Computed values

Q: What does r²SCAN give for TiPdCuIn (space group F-43m)?
A: The average DOS within approximately ±0.2 eV of the Fermi level is 0.487 states/eV per atom and the avg. Fermi velocity v_F is 3.563 10⁵ m/s.

Task: estimate the PBEsol result for Cd substituting for Al in Ga5AlP2Sb4 (space group P3m1) (1 in 4).
Answer: substitution energy E_sub 0.7 eV

Task: estimate the r2SCAN+SOC result for the (10-10) surface plane of ZrPdSi (space group P-62m) (film thickness 11.4 Å).
Answer: calculated energy gap 0.0 eV

Task: estimate the rVV10 result for a bismuth atom occupying a selenium lattice site (next to 1 Sn and 2 Ta) in VSn2TaSe8 (space group P2/m) (sublattice concentration 1/16).
Answer: substitution energy E_sub 0.7 eV

Q: What does MACE-MPA-0 (machine-learned potential) give for a gallium atom occupying an aluminum lattice site (4-fold site) in La2Pd4ZnAl3 (space group C222) (sublattice concentration 1/9) (remark: doubtful)?
A: The substitution energy E_sub is 0.0 eV.

Task: estimate the PBEsol result for the (10-10) surface plane of SmAgPb (space group P63mc) (film thickness 8.5 Å).
Answer: work function φ 4.3 eV

Q: What does r2SCAN+rVV10 give for a freestanding sheet of SrGe2As2 (space group R-3m) (3-layer)?
A: The CBM depth below vacuum is 4.0 eV.

Q: What does PBEsol+DMFT give for the (110) surface of FePd2Cu (space group P4/mmm) (5.8 Å film)?
A: The largest local d moment surviving at long times in the paramagnet is 2.996 μ_B and the maximum equal-time d-shell moment is 3.083 μ_B.

Q: What does PBEsol give for a (110) slab of GaAlGe (ca. 11 Å thick, in the ordered crystal's own setting, outermost Al sites occupied by Cd)?
A: The average DOS within approximately ±0.2 eV of the Fermi level is 0.376 states/eV per atom.

Q: What does PBEsol give for SrMgPdAg (space group R3m)?
A: The Debye temperature derived from elastic moduli is 233.5 K.

Task: estimate the MACE-MPA-0 (machine-learned potential) result for the (110) surface of Ti2InAl (space group P4/mmm) (4.1 Å film).
Answer: surface energy per unit area 1.3 J m-2

Task: estimate the r2SCAN+SOC result for the (110) surface of ScZrPtPd (space group F-43m) (7.0 Å film) (remark: doubtful: it includes the strain energy of another functional's geometry).
Answer: surface energy per unit area 1.3 J m-2

Q: What does LDA give for Ag2ZnGeSe3Te (space group Amm2)?
A: The average DOS within approximately ±0.4 eV of the Fermi level is 0.281 states/eV per atom.

Q: What does PBEsol give for V substituting for Ni in Ni (space group Fm-3m) (1 in 27)?
A: The substitution energy E_sub is -1.0 eV.

Q: What does r²SCAN give for a neutral In vacancy (site 1 of 2) in In3Al2Sb5 (space group I-4m2) (30-atom cell, from the pure elements)?
A: The E_f is 2.8 eV.

Task: estimate the DD-RSH-CAM result for Li2PbGeSe4 (space group I-42m).
Answer: calculated maximum bandgap in the neighbourhood of the Fermi energy 2.381 eV and calculated energy gap between occupied and unoccupied states 2.381 eV

Task: estimate the rMGGAC result for the (110) surface plane of Cr4Al (space group I4/m) (film thickness 18.1 Å).
Answer: work function φ 3.9 eV

Task: estimate the MACE-MPA-0 (machine-learned potential) result for the (110) surface plane of TiCo3Al2 (space group P4/mmm) (film thickness 4.1 Å).
Answer: surface energy per unit area 1.9 J m-2

Task: estimate the r²SCAN result for La4PdSn3 (space group Pmm2).
Answer: average DOS within approximately ±0.4 eV of the Fermi level 0.797 states/eV per atom

Task: estimate the r2SCAN+rVV10 result for a neutral interstitial hydrogen atom in Ba2F2BrI (space group P4mm) (24 atoms/cell).
Answer: calculated maximum bandgap in the neighbourhood of the Fermi energy 2.283 eV and calculated energy gap between occupied and unoccupied states 2.283 eV

Q: What does r2SCAN+D3(BJ)-ATM give for a nitrogen atom occupying a sulfur lattice site in lautite (CuAsS) (sublattice concentration 1/8)?
A: The average DOS within approximately ±0.4 eV of the Fermi level is 0.181 states/eV per atom.

Q: What does HSE06+D3(BJ) give for Lu substituting for Hf in HfVS4 (space group P-3m1) (1 in 6) (remark: doubtful: it includes the strain energy of another functional's geometry)?
A: The substitution energy E_sub is 1.0 eV.

Q: What does r²SCAN give for a phosphorus atom occupying an oxygen lattice site in Ba2Y2Ge2O (space group I4/mmm) (sublattice concentration 1/5)?
A: The calculated energy gap between occupied and unoccupied states is 0.000 eV.

Task: estimate the PBEsol result for WNi3Zn2 (space group P4/mmm).
Answer: cell volume per atom 12 Å³ per atom

Task: estimate the r²SCAN result for Lu6IrO12 (space group R-3).
Answer: Debye temperature derived from elastic moduli 391.0 K

Q: What does r²SCAN give for the (010) surface of BaCaZn (space group C2/m) (4.4 Å film)?
A: The surface energy per unit area is 0.5 J m-2.

Task: estimate the PBEsol result for ordered CuIn0.5Al0.5Te2 (space group I-42m) (remark: doubtful).
Answer: electron effective mass 0.05 m_e

Q: What does GW (G₀W₀@PBEsol) give for Ga4Al2In2TeSe3S4 (space group Cm)?
A: The calculated energy gap is 1.6 eV.

Task: estimate the LDA result for a gallium atom occupying a cobalt lattice site (next to 4 Co, 4 Pd and 4 Pt) in Co4Pt3Pd (space group P4/mmm) (x_Ga = 25%).
Answer: average DOS within approximately ±0.4 eV of the Fermi level 1.088 states/eV per atom, electron spin polarization in an energy window around E_F -57.45 %, cell spin magnetic moment 6.432 μ_B and maximum site-projected spin moment 1.795 μ_B

Task: estimate the AM05 result for a platinum atom occupying a silver lattice site (site 4 of 5) in Ag5Al7 (space group Pm) (sublattice concentration 1/10) (remark: doubtful: it includes the strain energy of another functional's geometry).
Answer: substitution energy E_sub -1.9 eV

Q: What does r2SCAN-L give for antiperovskite Sc3InN (space group Pm-3m)?
A: The average DOS within approximately ±0.4 eV of the Fermi level is 0.482 states/eV per atom.

Task: estimate the HSE06+D3(BJ) result for the neutral zirconium self-interstitial in ordered Hf0.8Zr0.2S0.4Se1.6 (space group P3m1) (45 atoms/cell) (remark: doubtful: the moment doesn't fit the electron count, so bands are partly filled on this k-mesh).
Answer: calculated energy gap between occupied and unoccupied states 0.000 eV, cell spin magnetic moment 1 μ_B and maximum site-projected spin moment 0.177 μ_B